DFT results

Task: estimate the HSE06 result for a zinc-site vacancy next to an oxygen-site vacancy (V$_{Zn}$–V$_{O}$) in ZnGaInO$_{4}$ (space group P2/m, No. 10) (with its cations ordered, on the O site with 2 Ga + 2 Zn neighbours at a mean 1.99 Å, net spin 0 μB at charge +2 and 1 μB at charge +1, in a metastable form at charge +1) (remark: one charge is never the lowest (negative U)).
Answer: transition level above valence band (+2/+1) 2.94 eV and transition level below conduction band (+2/+1) 0.08 eV

Q: What does HSE06 give for a substitutional oxygen dopant (O$_{Te}$) in t-Te (remark: an unsure finite-size correction; a charge may not be stable; spin-orbit coupling matters here, and is left out; this method missed its lab check)?
A: The transition level above valence band (0/-2) is 0.49 eV and the transition level below conduction band (0/-2) is 0.23 eV.

Task: estimate the r2SCAN result for interstitial oxygen in amorphous gallium zinc oxide (Ga:Zn = 5:1) (at a site where it rests at charge 0 as a peroxide ion, with O bonded to Ga at 1.93 Å, Ga at 1.95 Å, and O bonded to Ga at 2.02 Å, Ga at 2.04 Å) (remark: a learned potential made the glass; not checked against measurements, and a related check on crystals missed; one site in one model; includes a lasting rearrangement of the glass).
Answer: transition level above valence band (0/-2) 0.65 eV

Q: What does HISS give for palladium at the silicon position (Pd$_{Si}$) in beta-Si$_{3}$N$_{4}$ (net spin 2 μB at charge 0 and 3 μB at charge -1) (remark: the spin is unsure; this method missed its lab check)?
A: The transition level above valence band (0/-1) is 1.58 eV and the transition level below conduction band (0/-1) is 5.05 eV.

Task: estimate the HSE06 result for tantalum at the titanium position (Ta$_{Ti}$) in tetragonal TiPbO$_{3}$ (space group P4mm, No. 99) (remark: spin-orbit coupling matters here, and is left out; less sure for a partly filled d or f shell; the host's gap is unsure; this method missed its lab check).
Answer: transition level above valence band (+1/0) 2.76 eV and transition level below conduction band (+1/0) 0.39 eV

Task: estimate the rev-vdW-DF2 result for Ge on In's site beside a vacancy of Se in free-standing monolayer InSe (remark: such values missed their lab check).
Answer: transition level above valence band (+2/+1) -0.82 eV, transition level below conduction band (+2/+1) 2.28 eV, transition level relative to the vacuum level (+2/+1) -6.97 eV, transition level above valence band (+1/0) 0.62 eV, transition level below conduction band (+1/0) 0.85 eV and transition level relative to the vacuum level (+1/0) -5.54 eV

Q: What does r2SCAN with HSE06 band edges give for phosphorus at the copper position (P$_{Cu}$) in Cu$_{2}$O (space group Pn-3m, No. 224) (remark: spin-orbit coupling matters here, and is left out; a charge may not be stable; the carriers probably lie mostly on the host's atoms)?
A: The transition level above valence band (-1/-2) is 1.74 eV and the transition level below conduction band (-1/-2) is 0.29 eV.

Q: What does r2SCAN with HSE06 band edges + a hydrogenic model with r2SCAN's band mass give for zirconium at the zinc position (Zr$_{Zn}$) in ZnO (remark: less sure for a partly filled d or f shell; the host's gap may be too narrow)?
A: The transition level above valence band (+2/+1) is 2.41 eV, the transition level below conduction band (+2/+1) is 0.13 eV, the transition level above valence band (+1/0) is 2.51 eV and the transition level below conduction band (+1/0) is 0.03 eV.

Q: What does G0W0@r2SCAN + r2SCAN relaxation energies give for molybdenum at the beryllium position (Mo$_{Be}$) in α-BeO (remark: less sure for a partly filled d or f shell; the host's gap may be too narrow; not converged with the cell's size; not checked against measurements)?
A: The transition level above valence band (+1/0) is 6.32 eV.

Task: estimate the HSE06 result for cobalt at the zirconium position (Co$_{Zr}$) in ZrHfO$_{4}$ (space group Cmmm, No. 65) (remark: less sure for a partly filled d or f shell; the host's gap may be too narrow; this method missed its lab check).
Answer: transition level above valence band (0/-1) 0.60 eV, transition level below conduction band (0/-1) 4.71 eV, transition level above valence band (-1/-2) 1.89 eV and transition level below conduction band (-1/-2) 3.43 eV

Q: What does DD-RSH-CAM give for cobalt at the titanium position (Co$_{Ti}$) in cubic TiSrO$_{3}$ (space group Pm-3m, No. 221) (remark: less sure for a partly filled d or f shell; this method missed its lab check)?
A: The transition level above valence band (+1/-1) is 0.92 eV, the transition level below conduction band (+1/-1) is 3.35 eV, the transition level above valence band (-1/-2) is 2.20 eV and the transition level below conduction band (-1/-2) is 2.07 eV.

Task: estimate the DD-r2SCAN result for interstitial Si in diamond cubic Si (space group Fd-3m) (in its lowest form at each charge).
Answer: transition level above valence band (0/-1) 0.99 eV, pressure coefficient of the transition level's height above the valence band (0/-1) -9 meV/GPa and pressure coefficient of the transition level's depth below the conduction band (0/-1) -8 meV/GPa

Task: estimate the HSE06 result for Hf adatom on freestanding monolayer 1T-SnS$_{2}$ (remark: depends on the cell's size; the same atoms are lower as another defect; such values missed their lab check).
Answer: transition level above valence band (+1/0) 1.93 eV, transition level below conduction band (+1/0) 0.59 eV and transition level relative to the vacuum level (+1/0) -5.51 eV

Q: What does r2SCAN+rVV10 on r2SCAN geometries give for an extra Rh atom in amorphous HfSiO4 (mean over cells' lowest sites) (remark: not checked against measurements; a learned potential made the glass)?
A: The transition level above valence band (+3/+2) is 0.75 eV, the transition level above valence band (+2/+1) is 1.85 eV, the transition level above valence band (+1/0) is 2.63 eV and the transition level above valence band (0/-1) is 2.96 eV.

Task: estimate the HISS result for interstitial platinum (Pt$_{i}$) in quartz (SiO$_{2}$) (space group P3$_{2}$21, No. 154) (net spin 1 μB at charge -1 and 0 μB at charge -2, in a metastable form at charge -2) (remark: one charge is never the lowest (negative U); this method missed its lab check).
Answer: transition level above valence band (-1/-2) 7.11 eV and transition level below conduction band (-1/-2) 1.87 eV

Task: estimate the DD-r2SCAN result for lithium at the zirconium position (Li$_{Zr}$) in m-ZrO$_{2}$ (in its lowest form at each charge) (remark: not checked against measurements).
Answer: transition level above valence band (-1/-3) 2.03 eV, pressure coefficient of the transition level's height above the valence band (-1/-3) 11 meV/GPa and pressure coefficient of the transition level's depth below the conduction band (-1/-3) -9 meV/GPa